{"formula": "NaBr(100) [Fm-3m] deposited on LaOBr(001) [P4/nmm], lattice match 2", "xc": "r2SCAN+rVV10", "work of separation [J m⁻²]": 0.161, "shortest distance across the interface [angstrom]": 3.46, "interface dipole [eV]": 0.0750}
{"formula": "Pt(110) [Fm-3m] on a Rb2PtCl6(110) [Fm-3m] substrate", "xc": "r2SCAN+rVV10 with HSE06 band edges", "remark": "this method failed a lab check: a barrier's change between two metals on one substrate", "n-type Schottky barrier height [eV]": 0.401, "p-type Schottky barrier height [eV]": 2.61}
{"formula": "PbHg3CdZn4Sn3O16", "sg": "P2", "xc": "r2SCAN meta-GGA", "volume per atom [A^3/atom]": 13.2}
{"formula": "Pd2Si–GaAs(110) interface", "xc": "r2SCAN meta-GGA", "interfacial energy σ [J m⁻²]": 1.03}
{"formula": "LiCl(100) [Fm-3m] deposited on InSe(0001) [P63/mmc], lattice match 2", "xc": "r2SCAN+rVV10", "work of separation [J m⁻²]": 0.230, "shortest distance across the interface [angstrom]": 3.21, "interface dipole [eV]": -0.0684}
{"formula": "C(0001) [P63/mmc] deposited on ScAl3(111) [Pm-3m]", "xc": "r2SCAN+rVV10", "work of separation [J m⁻²]": 0.339, "shortest distance across the interface [angstrom]": 3.63, "work function of C minus that of ScAl3 [eV]": 0.0861}
{"formula": "NbSe2(0001) [P63/mmc] on a PbF4(001) [I4/mmm] substrate", "xc": "r2SCAN+rVV10 with HSE06 band edges", "remark": "this method failed a lab check: a barrier's change between two metals on one substrate", "n-type Schottky barrier height [eV]": 0.00567, "p-type Schottky barrier height [eV]": 3.75}
{"formula": "Ag(100) [Fm-3m] on a Mg3Sb2(10-11) [P-3m1] substrate", "xc": "r2SCAN+rVV10 with HSE06 band edges", "remark": "this method failed a lab check: a barrier's change between two metals on one substrate", "n-type Schottky barrier height [eV]": 0.0933, "p-type Schottky barrier height [eV]": 0.424}
{"formula": "Os(0001) [P63/mmc] deposited on Ni2Si(001) [Pnma]", "xc": "r2SCAN+rVV10", "work of separation [J m⁻²]": 4.79, "shortest distance across the interface [angstrom]": 2.37, "work function of Os minus that of Ni2Si [eV]": 0.380}
{"formula": "Im-3m W(100) on I41/amd ZrSiO4(110), fit 2", "xc": "r2SCAN+rVV10 with HSE06 band edges", "remark": "this method failed a lab check: a barrier's change between two metals on one substrate", "n-type Schottky barrier height [eV]": 1.66, "p-type Schottky barrier height [eV]": 4.83}
{"formula": "LiF(100) [Fm-3m] deposited on FeSi(100) [P213]", "xc": "r2SCAN+rVV10", "work of separation [J m⁻²]": 0.372, "shortest distance across the interface [angstrom]": 2.37, "interface dipole [eV]": -1.20}
{"formula": "YF3(010) [Pnma] on ZrO2(110) [Fm-3m]", "xc": "r2SCAN+rVV10 with HSE06 band edges", "valence band lineup (YF3 measured from ZrO2) [eV]": -3.44, "conduction band lineup (YF3 measured from ZrO2) [eV]": 1.88}
{"formula": "KCl(100) [Fm-3m] deposited on LiI(100) [Fm-3m]", "xc": "r2SCAN+rVV10", "work of separation [J m⁻²]": 0.328, "shortest distance across the interface [angstrom]": 2.82, "interface dipole [eV]": -1.93}
{"formula": "K2Se(111) [Fm-3m] deposited on KAgO(101) [I4/mmm]", "xc": "r2SCAN+rVV10", "work of separation [J m⁻²]": 0.466, "shortest distance across the interface [angstrom]": 2.58, "interface dipole [eV]": 0.440}
{"formula": "MgI2(0001) [P-3m1] deposited on CdSe(11-20) [P63mc], lattice match 4", "xc": "r2SCAN+rVV10", "work of separation [J m⁻²]": 0.160, "shortest distance across the interface [angstrom]": 3.71, "interface dipole [eV]": -0.140}
{"formula": "Pm(0001) [P63/mmc] on an AlN(10-10) [P63mc] substrate", "xc": "r2SCAN+rVV10 with HSE06 band edges", "remark": "this method failed a lab check: a barrier's change between two metals on one substrate; 4f levels left out", "n-type Schottky barrier height [eV]": 2.37, "p-type Schottky barrier height [eV]": 3.27}
{"formula": "MoTe2(001) [P21/m] deposited on Ba2ZnN2(101) [I4/mmm]", "xc": "r2SCAN+rVV10", "shortest distance across the interface [angstrom]": 3.55, "interface dipole [eV]": 3.04}
{"formula": "Sr5Cd3Sb3F7", "sg": "P3, No. 143", "xc": "r2SCAN+rVV10", "ρ [g cm⁻³]": 5.08, "decomposition energy ΔE_d (compound minus competing phases) [meV atom⁻¹]": 149, "crystal binding energy relative to isolated atoms [eV per atom]": 4.19}
{"formula": "ZrN(100) [Fm-3m] deposited on Zr(10-10) [P63/mmc], lattice match 3", "xc": "r2SCAN+rVV10", "work of separation [J m⁻²]": 2.81, "shortest distance across the interface [angstrom]": 2.37, "work function of ZrN minus that of Zr [eV]": -1.68}
{"formula": "ZnF2(100) [P42/mnm] on AlAs(110) [F-43m]", "xc": "r2SCAN+rVV10 with HSE06 band edges", "valence band lineup (ZnF2 measured from AlAs) [eV]": -5.14, "conduction band lineup (ZnF2 measured from AlAs) [eV]": -0.969}
{"formula": "LiCl(100) [Fm-3m] on CuGaS2(101) [I-42d], lattice match 2", "xc": "r2SCAN+rVV10 with HSE06 band edges", "valence band lineup (LiCl measured from CuGaS2) [eV]": -2.79, "conduction band lineup (LiCl measured from CuGaS2) [eV]": 2.92}
{"formula": "ZrO2(111) [Fm-3m] deposited on In4Sn3O12(01-1) [P-1]", "xc": "r2SCAN+rVV10", "work of separation [J m⁻²]": 2.32, "shortest distance across the interface [angstrom]": 2.05, "interface dipole [eV]": 0.0201}
{"formula": "KTaO3/LaScO3 heterojunction, pseudomorphic on LaScO3(001)", "xc": "a dielectric-dependent hybrid + spin-orbit coupling", "remark": "this method failed a lab check: barrier for electrons", "conduction band lineup (LaScO3 measured from KTaO3) [eV]": 2.46}
{"formula": "C2/m NbAs2(001) on P-3m1 CaO2H2(0001)", "xc": "r2SCAN+rVV10", "shortest distance across the interface [angstrom]": 1.92, "interface dipole [eV]": 3.41}
{"formula": "CaI2(0001) [P-3m1] on Ba2Bi2O5(10-1) [P21/c]", "xc": "r2SCAN+rVV10 with HSE06 band edges", "valence band lineup (CaI2 measured from Ba2Bi2O5) [eV]": -2.15, "conduction band lineup (CaI2 measured from Ba2Bi2O5) [eV]": -0.603}
{"formula": "Zr12O13", "sg": "C2, No. 5", "xc": "r2SCAN meta-GGA", "ρ [g cm⁻³]": 6.88, "decomposition energy ΔE_d (compound minus competing phases) [meV atom⁻¹]": 28}
{"formula": "Bi2Te2Se on antimonene", "xc": "r2SCAN+rVV10", "remark": "unreliable, as it has next to no gap", "areal binding energy [meV Å⁻²]": 13.1, "van der Waals gap [angstrom]": 3.64, "interface dipole [eV]": 0.0421}
{"formula": "MgCl2(0001) [P-3m1] on ZnCl2(010) [Pna21]", "xc": "r2SCAN+rVV10 with HSE06 band edges", "valence band lineup (MgCl2 measured from ZnCl2) [eV]": 0.00484, "conduction band lineup (MgCl2 measured from ZnCl2) [eV]": 1.44}
{"formula": "Hf4Ir2In5", "sg": "P2/m, No. 10", "xc": "r2SCAN meta-GGA", "formation energy per atom [eV per atom]": -0.55}
{"formula": "BaF2(111) [Fm-3m] on Tl2PtCl6(111) [Fm-3m]", "xc": "r2SCAN+rVV10 with HSE06 band edges", "valence band lineup (BaF2 measured from Tl2PtCl6) [eV]": -1.65, "conduction band lineup (BaF2 measured from Tl2PtCl6) [eV]": 4.63}
{"formula": "ScPt3(100) [Pm-3m] deposited on CsPbBr3(100) [Pm-3m]", "xc": "r2SCAN+rVV10", "remark": "this method failed a lab check: work of separation", "work of separation [J m⁻²]": 1.30}
{"formula": "ScTi3V4W4B8C4", "sg": "Amm2, No. 38", "case": "partner: MgO(001)", "xc": "r2SCAN meta-GGA", "work of adhesion to MgO(001) (r2SCAN) [J m⁻²]": 2.43}